Simulation summary

Mo in place of Si at the (131) twin boundary in C54-phase TiSi2, 1.37 solute atoms per square nanometre, a-axis shortest, c-axis longest / PBEsol + Landauer transport (remark: the same calculation in r2SCAN missed its lab check on pure metals' clean boundaries; may not be converged) / ΔRA relative to the clean boundary 0.020 fΩ m² / areal resistance 1.94 fΩ m² / average reflection probability R 54.7 % / ballistic Landauer conductance per unit area 0.2822 ×10¹⁵ S/m²
Ag at the [1-10]-tilt Σ11 (113) symmetric grain boundary in fcc Rh, substitutional solute on the Rh site, 8.35 atoms nm⁻² / r2SCAN + Landauer transport (remark: this method missed its lab check on pure metals' clean boundaries; may not be converged) / ΔRA relative to the clean boundary 0.354 fΩ m² / areal resistance 0.548 fΩ m² / average reflection probability R 56.4 % / ballistic Landauer conductance per unit area 1.029 ×10¹⁵ S/m²
N-decorated Σ3(112)/[1-10] STGB in fcc-Ir, interstitial site, solute coverage 1.38 atoms/nm² / LAK + Landauer transport (remark: the same calculation in r2SCAN missed its lab check on pure metals' clean boundaries; may not be converged) / ΔRA relative to the clean boundary -0.068 fΩ m² / areal resistance 0.535 fΩ m² / average reflection probability R 51.2 % / ballistic Landauer conductance per unit area 0.9567 ×10¹⁵ S/m²
Mg at the (11-22)[1-100] symmetric tilt grain boundary in hcp Ru, substituting for Ru, 1.06 solute atoms per nm² / PBEsol + Landauer transport (remark: the same calculation in r2SCAN missed its lab check on pure metals' clean boundaries; may not be converged) / ΔRA relative to the clean boundary 0.095 fΩ m² / areal resistance 0.488 fΩ m² / average reflection probability R 44.9 % / ballistic Landauer conductance per unit area 0.9208 ×10¹⁵ S/m²